{"formula": "monoclinic Al₆Se₇", "sg": "P2₁/m", "xc": "PBE", "mean radius of the first coordination shell around the aluminum site [Å]": 2.696}
{"formula": "Al6N2As3Sb", "sg": "P3m1", "case": "on the lattice of Ga6N2As3Sb", "xc": "LDA", "remark": "doubtful: the result may have an error that comes from the set-up or the analysis", "mean radius of the first coordination shell around the aluminum site [Å]": 2.259}
{"formula": "monoclinic Al₂AsN", "sg": "Cm", "xc": "PBEsol", "mean radius of the first coordination shell around the aluminum site [Å]": 1.943}